DFT results

α-quartz O2Si, (Sn_Si + O_i) complex, charge 0, C1 symmetry, atom: the defect's O, with 1 O and 1 Sn as neighbours by r²SCAN => O–O–Sn bond angle 85 degrees